Simulation summary

We ran PBEsol+D3 on the S$_{As}$ defect (next to 2 B) in In$_2$GaBAs$_4$ (No. 25) (on 1 of 16 sublattice sites) (remark: doubtful: it includes the strain energy of another functional's geometry) and found that its substitution energy is -0.87 eV.
We ran DFT (PBEsol) on the v$_{C}^{0}$ defect (next to 4 Al and 2 Hf) in HfAlC$_2$ (No. 123) (pure-element reservoirs, 32-atom supercell) and found that its E$_{form}$ is -2.98 eV.
We ran DFT (PBEsol) on the (10-10) surface plane of Ti$_2$Co$_3$Ga (No. 164) (3.5 Å thick) and found that its magnetic moment is 0.00 Bohr magnetons per atom.
When the Al$_{Pt}$ defect (11-fold site) in beta-Pt$_2$Si (dopant: Al, 16.7%) is calculated with DFT (PBEsol), the D(E) averaged from about 0.4 eV below to about 0.4 eV above E$_F$ is 0.235 states/eV per atom.
We ran DFT (PBEsol) on the (001) surface plane of CaCO$_3$-IIIb (No. 2) (12.4 Å thick) and found that its electron affinity (EA) is 1.36 eV.
We ran rVV10 on a free-standing 2D crystal of Hf$_2$Sn$_2$PtSe$_{10}$ (No. 8) (2 layers thick) and found that its ionization potential (IP) is 5.80 eV.
When the Pb$_{Ru}$ defect in CsCl-type TiRu (on 1 of 16 sublattice sites) is calculated with LDA (VWN), the D(E) averaged from about 0.4 eV below to about 0.4 eV above E$_F$ is 0.470 states/eV per atom.
We ran PET-OMat-S (machine-learned potential) on Ga2Al3N5 (Imm2) and found that its bulk modulus K is 182 GPa.
When a neutral Nb-on-Ti antisite in TiNb2Ru4Al (R-3m) (32-atom cell) is calculated with DFT (r2SCAN), the D(E) averaged from about 0.4 eV below to about 0.4 eV above E$_F$ is 0.592 states/eV per atom.
When the (100) surface plane of ZrPd$_2$Al$_5$ (No. 139) (6.1 Å thick) is calculated with DFT (r2SCAN) (remark: doubtful), the D(E) averaged from about 0.2 eV below to about 0.2 eV above E$_F$ is 0.460 states/eV per atom.
We ran SevenNet-l3i5 (machine-learned potential) on Fe8CoRhPt2 (C2/m) and found that its ΔH$_f$ is -0.18 eV/atom.
When the N$_{C}^{0}$ defect in Hf$_2$Zr$_2$CN$_3$ (No. 166) (pure-element reservoirs, 32-atom supercell) is calculated with DFT (PBEsol) (remark: doubtful), the E$_{form}$ is -2.04 eV.
We ran DFT (PBEsol) on the Ta$_{Nb}$ defect in Zr$_3$NbCu$_2$ (No. 123) (on 1 of 4 sublattice sites) and found that its substitution energy is 0.09 eV.
We ran DFT (r2SCAN) on NbAuAl (No. 107) and found that its atomic volume is 16.6 Å^3/atom.
When the (001) surface of CaIrInGa2Al (Pmma) (21.3 Å film) is calculated with OFR2, the work function is 3.16 eV.
When a (001) film of Au3Cu2 (about 13 Å thick ({111} on the underlying tetragonal axes), with Ag for the outermost Au) is calculated with DFT (PBEsol) (remark: doubtful), the D(E) averaged from about 0.2 eV below to about 0.2 eV above E$_F$ is 0.322 states/eV per atom.